First-principles data

formula & space group & case & method & remark & result \\
\hline
BaGeF$_{6}$ & R$\bar{3}$m & +2.4% (0001) biaxial strain & PBE & - & calculated bandgap energy 5.50 eV \\
Zn$_{2}$HfSnO$_{6}$ & R3 & - & PBE & - & E$_{form}$ -2.04 eV atom⁻¹ \\
ordered Hf$_{0.75}$Ti$_{0.25}$O$_{2}$ & I$\bar{4}$2m & at a pressure of 12 GPa & PBEsol & - & V/N 10.2 Å^3/atom \\
Zn2STe & P-4m2 & - & Stillinger-Weber (force field) & without LO-TO splitting & highest phonon wavenumber at q = 0 (without LO–TO splitting) 423 1/cm \\
PdNiSi & P$\bar{6}$2m & - & PBE & - & D(E) averaged from about 0.2 eV below to about 0.2 eV above E$_{F}$ 0.238 states/eV per atom \\
ordered Al$_{0.8}$In$_{0.2}$N & R$\bar{3}$m & - & PET-OMat-S (machine-learned potential) & - & bulk modulus K 218 GPa \\
RbAgO & P4/nmm & same cell size and shape as RbKO & MACE-MPA-0 (machine-learned potential) & - & lowest zone-center optical phonon frequency (negative if imaginary) -60.55 1/cm \\
ordered Sc$_{0.75}$Al$_{0.25}$N & Pmmm & (100)-plane biaxial strain: +1.5%, cell clamped out of plane & HSE03 & - & calculated lowest direct band-gap energy E$_{dir}$ 1.200 eV \\
BaAl$_{2}$TiO$_{6}$ & P4/mmm & - & PBEsol & - & harmonic average of the effective mass of holes over crystal directions 1.736 m0 \\
GeBi$_{3}$SbSe$_{7}$ & P3m1 & - & LDA & - & E$_{form}$ -0.32 eV atom⁻¹ \\
WMo$_{2}$O$_{6}$ & P3m1 & - & rev-vdW-DF2 & - & V/N 11.4 Å^3/atom \\
ordered MoS$_{0.5}$SeTe$_{0.5}$ & P3m1 & - & rev-vdW-DF2 & - & V/N 20.8 Å^3/atom \\
TaSnTe$_{4}$ & P2/m & - & PBE+D3(BJ) & - & density ρ 7.668 g/cm³; mean nearest-neighbour distance 2.819 Å; length of lattice vector a 6.278 Å; lattice parameter b 3.768 Å; unit-cell parameter c 7.429 Å; β angle of the conventional unit cell 93.43 ° \\
KTaS$_{3}$ & R3c & - & PBE0@PBE & - & calculated bandgap energy 2.12 eV \\
Ga2AlB3N6 & R3 & at 3 GPa & r2SCANh & - & calculated lowest direct band-gap energy E$_{dir}$ 2.831 eV \\
orthorhombic perovskite BaPbO$_{3}$ & - & under uniaxial strain of +1% in the [100] direction, other dimensions fixed & r²SCAN & - & mean nearest-neighbour distance 2.283 Å; shortest Pb–X distance (X in the first shell) 2.176 Å; maximum first-shell Pb–neighbour separation r$_{max}$ 2.187 Å \\
Ta$_{6}$Mo & C2/m & +3% uniaxial deformation along [010] & PBEsol & - & length of lattice vector a 10.20 Å; lattice parameter b 3.340 Å; unit-cell parameter c 7.243 Å; density ρ 16.08 g/cm³; mean nearest-neighbour distance 2.782 Å; shortest Mo–X distance (X in the first shell) 2.761 Å \\
WNbP2Br2 & P-6m2, hexagonal & biaxial ε∥ = +0.8%, (0001) plane & rev-vdW-DF2 & - & strain perpendicular to the (0001) plane -0.535 % \\
IrPd$_{3}$Si$_{4}$ & Pm & - & PBEsol & - & E$_{form}$ -0.67 eV atom⁻¹ \\
RuNiAl$_{2}$ & P4/mmm & shear strain of +4.5% between the [100] and [001] directions & MACE-MPA-0 (machine-learned potential) & - & lowest zone-center optical phonon frequency (negative if imaginary) 147.8 1/cm \\
RuCo2Cu & Imm2 & - & PBEsol & - & D(E) averaged from about 0.2 eV below to about 0.2 eV above E$_{F}$ 1.287 states/eV per atom; average Fermi velocity 2.122 10⁵ m/s; spin polarization near the Fermi level -11.91 %; highest spin moment of any atom 1.328 Bohr magnetons \\
ordered Hf$_{0.25}$Ti$_{0.25}$Zr$_{0.5}$O$_{2}$ & I$\bar{4}$2m & +2% (100) biaxial strain & PBEsol & - & harmonic average of the effective mass of holes over crystal directions 1.681 m0; elastic strain energy 9.100 meV atom⁻¹; mean biaxial stress (tension positive) 6.662 GPa \\
Cu2SbBr & P3m1 & - & r2SCAN+rVV10 & - & D(E) averaged from about 0.2 eV below to about 0.2 eV above E$_{F}$ 0.213 states/eV per atom \\
Ga4Al2As5Sb & Pm & - & PET-MAD-S 1.6 (machine-learned potential) & - & bulk modulus K 61 GPa \\
SnSi11 & P3m1 & -0.75% biaxial strain in the (0001) plane & r²SCAN & - & strain perpendicular to the (0001) plane 0.239 % \\
ordered Hf$_{0.5}$Zr$_{0.5}$TaSe$_{4}$ & P2/m & - & r2SCAN+D3(BJ) & - & D(E) averaged from about 0.4 eV below to about 0.4 eV above E$_{F}$ 0.381 states/eV per atom \\
ordered ZnS$_{0.6}$Se$_{0.4}$ & Cm & - & AM05 & - & calculated bandgap energy 1.98 eV \\
CsBa$_{2}$PCl$_{2}$ & P$\bar{6}$m2 & - & LDA & - & density ρ 4.131 g/cm³; mean nearest-neighbour distance 3.214 Å; length of lattice vector a 4.435 Å; unit-cell parameter c 12.02 Å; mean distance d$_{avg}$ of the 6 nearest atoms from the Cl site 3.328 Å \\
CoNiSi$_{4}$ & R$\bar{3}$m & -1% (10$\bar{1}$0) biaxial strain & PBEsol & - & unit-cell parameter c 18.30 Å; density ρ 5.091 g/cm³; mean nearest-neighbour distance 2.278 Å; shortest Co–X distance (X in the first shell) 2.261 Å; maximum first-shell Co–neighbour separation r$_{max}$ 2.300 Å; strain perpendicular to the (10$\bar{1}$0) plane 0.854 % \\
Sr$_{2}$TiSnO$_{6}$ & Fm$\bar{3}$m & - & PBEsol & - & density ρ 5.764 g/cm³; mean nearest-neighbour distance 2.126 Å; length of lattice vector a 7.961 Å; mean distance d$_{avg}$ of the 6 nearest atoms from the Ti site 1.942 Å \\
TiF$_{3}$ & - & nanosheet, ε$_{biax}$ = -1% in plane & WC & - & D(E) averaged from about 0.2 eV below to about 0.2 eV above E$_{F}$ 0.997 states/eV per atom; spin polarization near the Fermi level 100 %; highest spin moment of any atom 0.716 Bohr magnetons \\
K$_{2}$NaGaP$_{2}$ & Ibam & +1.5% uniaxial deformation along [010] & revPBE & - & calculated lowest direct band-gap energy E$_{dir}$ 1.444 eV \\